Calculations on IrSiS in No. 14 (carriers: holes) with hybrid DFT (HSE06) yield a hole effective mass along the lightest direction (HSE06, no SOC) of 0.29 m0, a maximum directional hole effective mass (HSE06, without spin–orbit coupling) of 1.29 m0, an assured m*_DOS,h (HSE06, no SOC) of 0.97 m0, a valence-band N_v*K* (HSE06 hybrid functional, w/o SOC) of 3.9, an assured hole Fermi surface complexity factor (HSE06, without SOC) of 3.7 and a minimum vertical VB1–VB2 splitting near the valence band edge (HSE06, no SOC) of 0.00 eV.